Calculated properties

1. La3Te4 (I-43d, cubic), neutral tellurium vacancy, Te-rich limit, 28-atom supercell: SevenNet-0 (machine-learned potential) formation energy 2.40 eV
2. CaHfCu4Al2 (P-6m2), neutral Hf vacancy, 32-atom cell, from the pure elements: HSE06 hybrid DFT (remark: doubtful: it includes the strain energy of another functional's geometry) formation energy 2.17 eV